Simulation summary

The reaction GeH2(g) + H* → GeH3* (insertion in a surface bond) at a surface Si atom on hydrogen-covered silicon (110) surface (1.25 nm² supercell) was studied in r²SCAN+rVV10, where its d(Ge–Si) at the TS (bond formed) equals 2.41 angstrom, its d(Ge–H) at the TS (bond formed) equals 1.69 angstrom, its R(Si-H) in the transition-state geometry, bond broken equals 1.86 angstrom and its lower bound on the size of the imaginary frequency along the reaction coordinate at the TS equals 358 cm^-1.